First-principles data

Task: estimate the MACE-MPA-0 (machine-learned potential) result for Na2CdSnTe4 [I-4, tetragonal].
Answer: isotropic shear modulus μ (Hill approximation) 5.14 GPa, VRH-averaged elastic modulus E 14.01 GPa, single-crystal elastic constant C11 29.65 GPa, single-crystal elastic constant C12 14.43 GPa, single-crystal elastic constant C13 16.13 GPa and single-crystal elastic constant C33 15.47 GPa

Task: estimate the MACE-MPA-0 (machine-learned potential) result for TaCoAl [Imma, orthorhombic].
Answer: isotropic shear modulus μ (Hill approximation) 94.16 GPa, VRH-averaged elastic modulus E 243.2 GPa, Hill-averaged Poisson ratio 0.291, longitudinal wave velocity of the polycrystalline aggregate 5.501 km/s, shear sound speed (polycrystalline) 2.985 km/s and Debye temperature from elastic wave velocities 411.6 K

Q: What does PET-OMat-S (machine-learned potential) give for SnSiO3 [R-3, rhombohedral]?
A: The isotropic shear modulus μ (Hill approximation) is 32.25 GPa, the VRH-averaged elastic modulus E is 77.77 GPa, the single-crystal elastic constant C11 is 232.8 GPa, the single-crystal elastic constant C12 is 63.10 GPa, the single-crystal elastic constant C13 is 4.60 GPa and the single-crystal elastic constant C33 is 19.49 GPa.

Q: What does DFT (PBEsol) give for FrRb2Ag3As2 [R-3m, rhombohedral]?
A: The isotropic shear modulus μ (Hill approximation) is 11.70 GPa, the VRH-averaged elastic modulus E is 30.18 GPa, the single-crystal elastic constant C11 is 38.75 GPa, the single-crystal elastic constant C12 is 13.01 GPa and the single-crystal elastic constant C13 is 17.78 GPa.

Q: What does PET-OMat-S (machine-learned potential) give for ScInAl2N4 [R3m]?
A: The isotropic shear modulus μ (Hill approximation) is 126.2 GPa, the VRH-averaged elastic modulus E is 315.0 GPa, the single-crystal elastic constant C11 is 404.2 GPa, the single-crystal elastic constant C12 is 136.9 GPa, the single-crystal elastic constant C13 is 79.25 GPa and the single-crystal elastic constant C33 is 475.4 GPa.

Q: What does PET-OMAD-S (machine-learned potential) give for CSi5 [Imm2, orthorhombic]?
A: The isotropic shear modulus μ (Hill approximation) is 67.67 GPa, the VRH-averaged elastic modulus E is 169.5 GPa, the Hill-averaged Poisson ratio is 0.252, the Vickers hardness H_V from an empirical formula is 10.22 GPa, the longitudinal wave velocity of the polycrystalline aggregate is 8.845 km/s and the shear sound speed (polycrystalline) is 5.093 km/s.

Task: estimate the hybrid DFT (HSE06) result for CrAl4 [Im-3m, cubic].
Answer: isotropic shear modulus μ (Hill approximation) 73.64 GPa, VRH-averaged elastic modulus E 177.0 GPa, single-crystal elastic constant C11 223.4 GPa, single-crystal elastic constant C12 36.61 GPa, single-crystal elastic constant C44 62.78 GPa and maximum zone-centre phonon frequency ω_max of the modelled cell 424.4 1/cm

Task: estimate the MACE-MPA-0 (machine-learned potential) result for SrSiN2 [Cmce, orthorhombic] (remark: doubtful: the cell is unstable against strain in DFT).
Answer: isotropic shear modulus μ (Hill approximation) 27.75 GPa, VRH-averaged elastic modulus E 76.79 GPa, Hill-averaged Poisson ratio 0.383, longitudinal wave velocity of the polycrystalline aggregate 5.892 km/s, shear sound speed (polycrystalline) 2.562 km/s and Debye temperature from elastic wave velocities 356.5 K

Task: estimate the PET-MAD-S 1.6 (machine-learned potential) result for CaMgPd6 [P4/mmm, tetragonal].
Answer: isotropic shear modulus μ (Hill approximation) 30.13 GPa, VRH-averaged elastic modulus E 82.81 GPa, single-crystal elastic constant C11 130.7 GPa, single-crystal elastic constant C12 96.98 GPa, single-crystal elastic constant C13 101.7 GPa and single-crystal elastic constant C33 125.6 GPa

Q: What does PET-OMat-S (machine-learned potential) give for Ag2Pb2Se3 [C2/m, monoclinic]?
A: The isotropic shear modulus μ (Hill approximation) is 11.26 GPa, the VRH-averaged elastic modulus E is 29.32 GPa, the Hill-averaged Poisson ratio is 0.302, the longitudinal wave velocity of the polycrystalline aggregate is 2.365 km/s, the shear sound speed (polycrystalline) is 1.259 km/s and the Debye temperature from elastic wave velocities is 136.4 K.

Task: estimate the PET-OMAD-S (machine-learned potential) result for AgAl3As2Te2 [P-4m2].
Answer: isotropic shear modulus μ (Hill approximation) 22.83 GPa, VRH-averaged elastic modulus E 60.39 GPa, single-crystal elastic constant C11 93.64 GPa, single-crystal elastic constant C12 29.57 GPa, single-crystal elastic constant C13 45.71 GPa and single-crystal elastic constant C33 81.26 GPa

Task: estimate the MACE-MPA-0+D3(BJ) (machine-learned potential) result for CsRbGeBr4 [I4mm, tetragonal].
Answer: isotropic shear modulus μ (Hill approximation) 7.30 GPa, VRH-averaged elastic modulus E 19.06 GPa, single-crystal elastic constant C11 38.79 GPa, single-crystal elastic constant C12 5.05 GPa, single-crystal elastic constant C13 6.53 GPa and single-crystal elastic constant C33 33.38 GPa